Computed values

## monoclinic C5H7ClNO4PZn [P2_1/c]
r2SCAN+rVV10 results
conduction-band mass along the layers: 21 m_0
DOS effective mass md* of the conduction band: 15 m_0
300 K effective density of conduction-band states NC: 1.5e+21 cm^-3
energy difference between the first and second conduction bands: 0.00 eV
effective mass of a hole (m*h): 9.2 m_0
in-plane hole mass: 11 m_0